Calculated properties

compound; symmetry; system; method; result
Ge4SPoTe2; Fmm2; (001)-plane biaxial strain: +1.6%; HSE06; calculated Eg 0.49 eV
CsNa2As; Fm-3m; -; r2SCAN; atomic volume 28.7 Å³ per atom